Computed values

| formula | symmetry | functional | result |
|---|---|---|---|
| Sr2YWO6 | C2/m | r2SCAN+U | electron density of states mass 2.3 m_e; effective density of conduction states at 300 K 8.5e+19 per cm³; distance to the next conduction band of its spin 0.11 eV; hole mass 5.6 m_e; hole density of states mass 7.7 m_e; effective density of valence states at 300 K 5.4e+20 per cm³ |
| rhombohedral Y₂ZnTiO₆ | R3 | DFT (r2SCAN) | electron density of states mass 9.2 m_e; effective density of conduction states at 300 K 7e+20 per cm³; distance to the next conduction band 0.12 eV; hole mass 3.3 m_e; hole density of states mass 9.5 m_e; effective density of valence states at 300 K 7.3e+20 per cm³ |
| triclinic FeV(PO₄)₂F₂ | P1̄ | r2SCAN+U | electron density of states mass 4.8 m_e; effective density of conduction states at 300 K 2.6e+20 per cm³; distance to the next conduction band of its spin 0.01 eV; hole mass 3.6 m_e; hole density of states mass 7.2 m_e; effective density of valence states at 300 K 4.8e+20 per cm³ |
| C10H8Br2CdCl2N2 | P21/c | r2SCAN+rVV10 | electron density of states mass 7.0 m_e; effective density of conduction states at 300 K 4.6e+20 per cm³; distance to the next conduction band 0.00 eV; hole mass 1.2 m_e; hole density of states mass 4.8 m_e; effective density of valence states at 300 K 2.7e+20 per cm³ |
| rhombohedral ordered Sn₀.₅Ge₀.₅Te | R3̄m | r2SCAN+rVV10 | electron density of states mass 0.89 m_e; effective density of conduction states at 300 K 2.1e+19 per cm³; distance to the next conduction band 0.00 eV; hole mass 0.032 m_e; hole density of states mass 0.060 m_e; effective density of valence states at 300 K 3.6e+17 per cm³ |
| monoclinic C₂₄H₁₄N₂ | P2₁ | r2SCAN+rVV10 | electron density of states mass 8.3 m_e; effective density of conduction states at 300 K 6e+20 per cm³; distance to the next conduction band 0.00 eV; hole mass 14 m_e; hole density of states mass 6.5 m_e; effective density of valence states at 300 K 4.2e+20 per cm³ |
| monoclinic Rb₂BaHg₂Se₄ | C2/m | r2SCAN+rVV10 | electron density of states mass 0.23 m_e; effective density of conduction states at 300 K 2.7e+18 per cm³; distance to the next conduction band 0.47 eV; hole mass 1.2 m_e; hole density of states mass 5.5 m_e; effective density of valence states at 300 K 3.2e+20 per cm³ |
| rhombohedral Na₄SmTm₃Te₈ | R3̄m | r2SCAN+rVV10 | electron density of states mass 1.1 m_e; effective density of conduction states at 300 K 3e+19 per cm³; distance to the next conduction band 0.00 eV; hole mass 0.51 m_e; hole density of states mass 1.1 m_e; effective density of valence states at 300 K 2.7e+19 per cm³ |
| rhombohedral K₄Y₃US₈ | R3̄m | r2SCAN+rVV10 | electron density of states mass 1.2 m_e; effective density of conduction states at 300 K 3.1e+19 per cm³; distance to the next conduction band of its spin 0.00 eV; hole mass 33 m_e; hole density of states mass 15 m_e; effective density of valence states at 300 K 1.5e+21 per cm³ |
| triclinic C₁₆H₁₅ClN₂O | P1̄ | r2SCAN+rVV10 | electron density of states mass 6.3 m_e; effective density of conduction states at 300 K 3.9e+20 per cm³; distance to the next conduction band 0.30 eV; hole mass 3.3 m_e; hole density of states mass 7.2 m_e; effective density of valence states at 300 K 4.8e+20 per cm³ |
| rhombohedral Mg₂NCl | R3̄m | DFT (r2SCAN) | electron density of states mass 0.27 m_e; effective density of conduction states at 300 K 3.6e+18 per cm³; distance to the next conduction band 2.92 eV; hole mass 1.8 m_e; hole density of states mass 5.0 m_e; effective density of valence states at 300 K 2.8e+20 per cm³ |
| tetragonal Rb₂RhBr₂F₄ | I4/mmm | DFT (r2SCAN) | electron density of states mass 10 m_e; effective density of conduction states at 300 K 8.3e+20 per cm³; distance to the next conduction band of its spin 1.49 eV; distance to the conduction bottom of the other spin 1.06 eV; hole mass 2.7 m_e; hole density of states mass 2.9 m_e |
| orthorhombic Bi₂GeS₄ | Pnma | r2SCAN+rVV10 | electron density of states mass 0.53 m_e; effective density of conduction states at 300 K 9.6e+18 per cm³; distance to the next conduction band 0.00 eV; hole mass 1.0 m_e; hole density of states mass 1.6 m_e; effective density of valence states at 300 K 5.2e+19 per cm³ |
| triclinic FrPH | P1 | r2SCAN+rVV10 | electron density of states mass 0.75 m_e; effective density of conduction states at 300 K 1.6e+19 per cm³; distance to the next conduction band 1.06 eV; hole mass 4.0 m_e; hole density of states mass 7.4 m_e; effective density of valence states at 300 K 5e+20 per cm³ |
| monoclinic BaSr(CN₂)I₂ | Cm | r2SCAN+rVV10 | electron density of states mass 1.0 m_e; effective density of conduction states at 300 K 2.6e+19 per cm³; distance to the next conduction band 0.45 eV; hole mass 1.2 m_e; hole density of states mass 1.4 m_e; effective density of valence states at 300 K 4.1e+19 per cm³ |
| orthorhombic BiAlGeO₅ | Pbam | DFT (r2SCAN) | electron density of states mass 0.57 m_e; effective density of conduction states at 300 K 1.1e+19 per cm³; distance to the next conduction band 1.16 eV; hole mass 1.4 m_e; hole density of states mass 1.4 m_e; effective density of valence states at 300 K 4e+19 per cm³ |